Computed values

clean MgO(100) slab, I atom (bonded to Si, and to Mg of the surface; one of 2 alike) of intact adsorbed SiH2I2, adsorbed at a surface density of 0.71 × 10¹⁴ per cm² / r2SCAN+rVV10 / I–Si bond length: 2.64 angstrom / I–Mg bond length to the surface: 3.06 angstrom / height z (z = 0 at the top heavy atom of the adsorbate-free surface): 3.1 angstrom